According to LAK on r2SCAN geometries, a Ga atom (neighbours O at 1.75, 1.77 and 1.79 Å; nearest metal Zn at 3.19 Å; 2.48 Å from the defect) at an O vacancy (charge +2; the missing O was bonded to 2 In and 1 Ga; nearest metals In at 2.4 Å, Ga at 2.5 Å, In at 2.6 Å, Ga at 3.2 Å and In at 3.4 Å) in amorphous InGaZnO$_4$ with a low mass density of 5.24 g cm⁻³ (remark: such values missed their lab check; a learned potential made the glass) has a quadrupole coupling C_Q of ⁷¹Ga of 61.9 MHz and a field-gradient asymmetry η of 0.32.